Simulation summary

sublimation Nb2(OiPr)8(OMe)2(s) → Nb2(OiPr)8(OMe)2(g), molecular solid, space group P-1, 1 formula unit in the primitive cell, assumed isostructural with the tantalum analog / rev-vdW-DF2 (remark: this method missed its lab check on differences between like compounds; probably too high, as the crystal has no thermal expansion or disorder; a very soft mode may overstate the entropy and pressure) / solid-to-vapor entropy change at 1 bar and 298 K 269 J/(mol K)
BP (F-43m) with 3.12% of the P atoms replaced by Te (1.3×10²¹ cm⁻³), regularly spaced neutral dopants, constrained to the pristine r2SCAN cell, no SO coupling / TASK on r²SCAN geometries (remark: not checked against measurements) / rigid-band Fermi level above the CBM of the pristine host at the same electron density 0.318 eV / N(E_F) of the undoped host with rigid bands filled to the same electron concentration 6.4e+21 per eV per cm³
O vacancy complexed with NH near the a-SiO2/β-Ga2O3(-201) heterointerface, depth 1.0 Å in β-Ga2O3 (from interface 1) / HISS (remark: one site in one model; the passivant doesn't stay bonded at the defect; the same calculation in HSE06 missed its lab check) / defect transition energy (+1/0) measured upward from the top of the β-Ga2O3 valence band 2.09 eV
reaction Al(C2H5)(EtCp)* → Al(EtCp)* + C2H5* on Al/Ru-terminated RuAl(110) / optB88-vdW//rev-vdW-DF2 (remark: the same calculation in rev-vdW-DF2 missed its lab check; an adsorbate's ring lies on the surface, and has nearly left its metal) / activation energy (E_a) relative to the adsorbed reactant state 0.57 eV
initial complex of IrH2F4 with SiH4 on the gas-phase ligand-exchange pathway to IrH3F3 + SiH3F, multiplicity: doublet / PW6B95-D3(BJ)//ωB97X-D3(BJ) (remark: not checked against measurements; a species has a lower, rearranged form; strong spin-orbit coupling is left out) / enthalpy relative to the separated reactants at 298 K 25.5 kJ mol⁻¹
InSb (F-43m) with Zn replacing 3.12% of the In atoms (4.5×10²⁰ cm⁻³), neutral dopant repeated periodically, cell clamped at the dopant-free r2SCAN+rVV10 lattice, SO coupling ignored / TASK on r²SCAN geometries (remark: not checked against measurements) / M_rms·V_cell for dopant scattering of holes (q = 0.48 Å⁻¹, states 0.25 eV from E_v) 33 eV Å³
c-BN, Ni-on-B substitution (Ni_B), charge -1, spin 1, about Cs symmetry, nucleus: Ni with 4 N at 1.81 to 1.82 Å, part of the defect and with the most spin / HSE06 hybrid DFT / atomic spin population (Voronoi partitioning) 1.543 electrons / local s-channel spin population (PAW-sphere projection) 0.005 electrons / l = 1 component of the spin population in the atom's PAW sphere 0.062 electrons / d contribution to the site's PAW-sphere spin magnetisation 1.408 electrons
amorphous In-Zn-O with In:Zn = 1:5, Zn atom (neighbours O at 1.95, 1.96, 1.99 and 2.05 Å; nearest metal Zn at 2.82 Å; 4.84 Å from the defect) at an O vacancy with one H 3.3 Å away (charge 0; as H on metal; the missing O was bonded to 4 Zn; the metals nearest to the vacant site are In at 1.8 Å, Zn at 2.0 Å, Zn at 2.1 Å, In at 2.5 Å and Zn at 3.4 Å) / r2SCAN meta-GGA (remark: not checked against measurements; a learned potential made the glass; it may ionize in a larger cell; the isotropic part lacks core polarization; this form is never the stable one in HSE06) / isotropic value of the ⁶⁷Zn hyperfine A tensor 14.1 MHz / principal value of A(⁶⁷Zn) with the smallest magnitude 13.2 MHz / ⁶⁷Zn hyperfine coupling A_yy (intermediate-magnitude principal value) 13.5 MHz / ⁶⁷Zn hyperfine coupling A_zz (largest-magnitude principal value) 15.6 MHz
a shorted capacitor of polar (Pca21) Hf0.5Zr0.5O2 (001) between Ti-ended TiN(111) electrodes, 8 cation planes thick, ordered alloy, rock-salt TiN strained to fit the film, abrupt single-domain model, polarization counted from cubic fluorite, with 1/2 O added and 1/2 H added for each outermost cation at its top interface, polarized toward the top interface / spin-polarized r²SCAN+rVV10 on geometries relaxed without spin (remark: the same calculation in HSE06 missed its lab check) / φ_Bn at the interface where P points from the electrode into the film 0.92 eV / electron barrier Φ_e at the interface with positive bound polarization charge 1.02 eV / hole barrier height for polarization directed away from the interface 3.71 eV / hole SBH at the interface on the head side of the polarization vector 3.61 eV
low quartz (SiO2), N–Na defect pair (N_O–Na_i), charge -1, spin 1/2, about C1 symmetry, nucleus: O with 2 Si at 1.63 Å, 4.08 Å from the atom with the most spin / PBEsol on HSE06 geometries (remark: this charge is never the stable one) / Fermi contact hyperfine coupling a_iso of ¹⁷O -16.2 MHz / ¹⁷O anisotropic HFCC A_aniso (A∥ = A_iso + 2A_aniso) -0.61 MHz / ¹⁷O quadrupolar coupling constant C_Q -5.13 MHz / atomic spin population (Voronoi partitioning) 0.021 electrons
pristine Pt(111), ordered monolayer of the thiol C11H25NS (R-SH → RS* + ½ H2, R = 11-aminoundecyl), 2-molecule cell, 4.28 molecules/nm² / r²SCAN+rVV10 on rev-vdW-DF2 geometries (remark: not checked against measurements) / SAM formation energy per molecule vs the unfunctionalized surface and gas-phase precursor (negative if exothermic) -2.67 eV / Φ_bare 5.84 eV
uncovered (111) face of CoSi2 with a terminal silicon–cobalt–silicon trilayer, surface Si atom (bonded to 3 Co and 2 Si, and to N of the adsorbate; 0.1 Å above the adsorbate-free surface's top heavy atom; one of 3 alike) beside intact adsorbed HfCp(NMe2)3, 0.91 nm⁻² coverage / r²SCAN on r²SCAN+rVV10 geometries (remark: partly dissociated, with a bond stretched by over 18%) / ground-state QTAIM charge of Si 0.91 e / q_Bader(Si) with the core hole (hole charge included) 0.04 e
reaction Ti(CH3)2Cp2(g) + 2 SiH3CH3(g) → TiSi2(s) + 2 CpH(g) + 4 CH4(g) / optB88-vdW//rev-vdW-DF2 (remark: this method missed its lab check, putting depositions too far uphill) / E_elec(products) − E_elec(reactants) -1.51 eV / Gibbs free energy of reaction at 200 °C and 1 bar partial pressure of each gas -3.02 eV / Gibbs free energy of reaction at 300 °C and 1 bar partial pressure of each gas -3.39 eV / Gibbs free energy of reaction at 400 °C and 1 bar partial pressure of each gas -3.73 eV
gaseous Mo(NtBu)2(NH2)2, name: diamidobis(tert-butylimido)molybdenum / binary-encounter-Bethe (BEB) theory on G0W0 levels//ωB97X-D3(BJ) (remark: not checked against measurements) / total electron impact ionisation cross-section at 10 eV 0.767 Å² / total electron impact ionisation cross-section at 12 eV 2.33 Å² / total electron impact ionisation cross-section at 15 eV 6.60 Å² / total electron impact ionisation cross-section at 20 eV 15.6 Å² / total electron impact ionisation cross-section at 30 eV 28.1 Å² / total electron impact ionisation cross-section at 50 eV 38.1 Å²
zinc-blende GaP (space group F-43m), Zr-on-Ga substitution (Zr_Ga), net magnetization 0 μB (q = +1), 1 μB (q = 0) / HSE06 hybrid DFT (remark: such values missed their lab check) / relaxation energy in charge state +1, from the equilibrium geometry of charge state 0 0.10 eV / Huang-Rhys parameter for charge state +1, from the relaxed geometry of charge state 0 4.0 / effective phonon frequency ħΩ for charge state +1 in the +1/0 configuration coordinate diagram 23 meV / relaxation energy in charge state 0, from the equilibrium geometry of charge state +1 0.10 eV / Huang-Rhys parameter for charge state 0, from the relaxed geometry of charge state +1 3.9 / effective phonon frequency ħΩ for charge state 0 in the +1/0 configuration coordinate diagram 23 meV
zinc-blende AlAs (space group F-43m), interstitial Sn (Sn_i), minimum-energy geometry along the jump path / r2SCAN meta-GGA (remark: a rival form or path lies close; not checked against measurements) / isotropic elastic dipole in charge state +2 with the Fermi level at the VBM (positive for lattice expansion) 12.6 eV